Formula & Case & Theory & Remark & Result \\
\hline
bare (0001)-oriented β-Si$_{3}$N$_{4}$ surface & surface Si atom (bonded to 3 N, and to F of the adsorbate; 0.2 Å below the adsorbate-free surface's top heavy atom) beside reacted BF3 (split into BF2 (on N and Si) and F (on Si)), surface concentration Γ = 0.67 nm⁻² & r2SCAN ΔSCF on r2SCAN+rVV10 geometries & its lab check passed, but had no case like this; the surface is metastable, as it has a lower form; other products may be lower & Si 2p3/2 core ionization energy (relative to the vacuum level of the surface with no adsorbate, calibrated using one experimental peak) 108.28 eV; E$_{B}$(Si 2p3/2) − E$_{B}$(substrate Si 2p3/2) 1.47 eV; initial-state contribution to the Si 2p3/2 core-level shift relative to the substrate peak 1.08 eV; relaxation contribution to the Si 2p3/2 chemical shift with respect to the substrate peak 0.39 eV \\
clean 4H-SiC (11$\bar{2}$0) & surface Si atom (bonded to H and 3 C; level with the adsorbate-free surface's top heavy atom) beside reacted SiH4 (split into SiH3 (on C) and H (on Si)), surface concentration Γ = 0.93 nm⁻² & PBEsol ΔSCF on r2SCAN+rVV10 geometries & its lab check passed, but had no case like this; other products may be lower & Si 2p3/2 core ionization energy (relative to the vacuum level of the surface with no adsorbate, calibrated using one experimental peak) 105.40 eV; E$_{B}$(Si 2p3/2) − E$_{B}$(substrate Si 2p3/2) -0.17 eV \\
pristine monoclinic HfO$_{2}$(001) & Si atom (in C3H9Si; bonded to 3 C, and to O of the surface) of reacted SiHMe3 (split into C3H9Si (on Hf and O) and H (on Hf)), surface concentration Γ = 0.95 nm⁻² & HSE06 ΔSCF on r2SCAN+rVV10 geometries & its lab check passed, but had no case like this; the surface is metastable, as it has a lower form; other products may be lower & Si 2p3/2 core ionization energy (relative to the vacuum level of the surface with no adsorbate, calibrated using one experimental peak) 106.60 eV \\
bare Ir(111) & Si atom (in a molecule with no bond to the surface; bonded to 3 H and N) of intact adsorbed SiH3(NiPr2), coverage 0.98 per nm² & RPBE ΔSCF on r2SCAN+rVV10 geometries & its lab check passed, but had no case like this; at best metastable, as a reacted form is lower; the hole is probably overscreened in this small cell & Si 2p3/2 binding energy (referenced to the Fermi level, calibrated to one measured line) 100.63 eV \\
clean (001) face of TiSi$_{2}$ in the C54 structure & surface Si atom (bonded to 2 Si and 3 Ti, and to O and C of the adsorbate; level with the adsorbate-free surface's top heavy atom; one of 2 alike) beside intact adsorbed Mo(CO)6, surface concentration Γ = 0.64 nm⁻² & RPBE ΔSCF on r2SCAN+rVV10 geometries & its lab check passed, but had no case like this; the thin slab distorts; the surface is metastable, as it has a lower form; at best metastable, as a reacted form is lower & Si 2p3/2 binding energy (referenced to the Fermi level, calibrated to one measured line) 100.22 eV; E$_{B}$(Si 2p3/2) − E$_{B}$(substrate Si 2p3/2) 1.14 eV \\
amorphous SiO2 with 4.1 OH per nm² & Si atom (in CH4Si; bonded to H and C, and to 2 O of the surface) of the adsorbed product of the step O-H* + O-SiH2Me* → (O)2SiHMe* + H2 (earlier: SiH3Me binds at O-H and loses H as H2), coverage 0.69 per nm² & HSE06 ΔSCF on r2SCAN+rVV10 geometries & its lab check passed, but had no case like this; one small patch, and a learned potential made the glass; the surface is metastable, as it has a lower form; the product may have lower forms & Si 2p3/2 core ionization energy (relative to the vacuum level of the surface with no adsorbate, calibrated using one experimental peak) 107.96 eV; E$_{B}$(Si 2p3/2) − E$_{B}$(substrate Si 2p3/2) -0.95 eV \\
fully Cl-covered Si(111) (one terminal Cl per top Si) & surface Si atom (bonded to 3 Si, and to Cl of the adsorbate; 2.7 Å below the adsorbate-free surface's top heavy atom) beside reacted ClF3 (split into Cl (on Si), 2 × F (on Si) and Cl2FSi (with Cl2Si from the slab, with no bond to the surface)), surface concentration Γ = 0.87 nm⁻² & r2SCAN ΔSCF on r2SCAN+rVV10 geometries & other products may be lower & Si 2p3/2 core ionization energy (relative to the vacuum level of the surface with no adsorbate, calibrated using one experimental peak) 105.79 eV; E$_{B}$(Si 2p3/2) − E$_{B}$(substrate Si 2p3/2) 0.73 eV; initial-state contribution to the Si 2p3/2 core-level shift relative to the substrate peak 0.57 eV; relaxation contribution to the Si 2p3/2 chemical shift with respect to the substrate peak 0.16 eV \\
bare CoSi$_{2}$(111) slab whose topmost trilayer is Si–Co–Si & surface Si atom (bonded to 3 Co and Si, and to Ni of the adsorbate; 0.1 Å above the adsorbate-free surface's top heavy atom) beside intact adsorbed NiCp2, surface concentration Γ = 0.91 nm⁻² & RPBE ΔSCF on r2SCAN+rVV10 geometries & its lab check passed, but had no case like this; partly dissociated, with a bond stretched by over 18% & Si 2p3/2 binding energy (referenced to the Fermi level, calibrated to one measured line) 99.00 eV; E$_{B}$(Si 2p3/2) − E$_{B}$(substrate Si 2p3/2) -0.50 eV \\
Si0.5Ge0.5(100)-(2×1), with one Cl on each dimer atom & surface Si atom (bonded to Cl and Ge, and to 2 O of the adsorbate; 1.2 Å below the adsorbate-free surface's top heavy atom) beside reacted O3 (split into 2 × O (on Si) and O (on Ge and Si)), coverage 0.82 per nm² & HSE06 ΔSCF on r2SCAN+rVV10 geometries & one random arrangement of the alloy; other products may be lower & Si 2p3/2 core ionization energy (relative to the vacuum level of the surface with no adsorbate, calibrated using one experimental peak) 107.36 eV; E$_{B}$(Si 2p3/2) − E$_{B}$(substrate Si 2p3/2) 1.92 eV \\
clean (010) face of orthorhombic NiSi (Pnma, shortest axis b) & surface Si atom (bonded to 4 Ni and Si, and to N of the adsorbate; 0.1 Å above the adsorbate-free surface's top heavy atom; one of 2 alike) beside intact adsorbed Hf(NEtMe)4, surface concentration Γ = 0.44 nm⁻² & RPBE ΔSCF on r2SCAN+rVV10 geometries & its lab check passed, but had no case like this; the thin slab distorts; the surface is metastable, as it has a lower form & Si 2p3/2 binding energy (referenced to the Fermi level, calibrated to one measured line) 99.82 eV; E$_{B}$(Si 2p3/2) − E$_{B}$(substrate Si 2p3/2) 0.15 eV \\